DFT-HSE06 predicts that the neutral Ti vacancy (7-fold site) in Zr₃Ti₄NiSi₈ (space group Pm, #6) (32-site supercell, all Δμ = 0 relative to the elemental phases) (remark: doubtful: it includes the strain energy of another functional's geometry) has a defect formation energy of 3.67 eV.
DFT-r2SCAN gives ordered PbS₀.₂₅Se₀.₂₅Te₀.₅ (space group P2/m, #10) a lattice constant a of 7.712 Å, a lattice constant b of 4.460 Å and a lattice constant c of 7.729 Å.
OFR2 gives ordered Ga₀.₇₅Al₀.₂₅P₀.₅Sb₀.₃₇₅As₀.₁₂₅ (space group Cm, #8) (remark: doubtful: it includes the strain energy of another functional's geometry) an energy of formation of -0.33 eV per atom.
DFT-PBEsol gives a neutral C interstitial in Mg3AgCu2 (space group P4/mmm) (24-atom cell) a density of states within about 0.4 eV of the Fermi level of 0.294 states/eV per atom.
DFT-r2SCAN gives Ca₄Y₃ScTe₈ (space group R-3m, #166) a lattice constant a of 8.737 Å and a lattice constant c of 21.83 Å.
DFT-r2SCAN predicts that a neutral Ru vacancy (site 2 of 4) in Ti2Ru4PtAl3 (space group R3m) (30-atom cell) has a density of states within about 0.4 eV of the Fermi level of 0.369 states/eV per atom.
DFT-PBEsol gives Co₅Si₃ (space group P6₃/mcm, #193) a density of states within about 0.4 eV of the Fermi level of 0.970 states/eV per atom, a spin polarisation near the Fermi level of -42.89 % and a largest spin moment on one atom of 0.753 μB.
HSE12 gives ordered InP₀.₇₅As₀.₂₅(11-20) (space group R3m, #160) (8.4 Å thick) an electron affinity of 3.65 eV.
DFT (LDA) predicts that ordered Mg₁.₅Zn₀.₅Au(101) (space group P4/mmm, #123) (9.4 Å thick) has a work function of 3.65 eV.
r2SCAN-L predicts that the neutral Ca vacancy (8-fold site) in Ca₃Au₄Sn (space group R-3m, #166) (32 atoms per supercell) has a density of states within about 0.4 eV of the Fermi level of 0.376 states/eV per atom.
DFT-r2SCAN predicts that Sc₄Pt₂AgZn(11-20) (space group R-3m, #166) (11.6 Å thick) has a work function of 3.74 eV.
DFT-PBEsol gives SrNiCu₂Ga₄(10-10) (space group R-3m, #166) (4.7 Å thick) (remark: doubtful) a density of states within about 0.2 eV of the Fermi level of 0.390 states/eV per atom.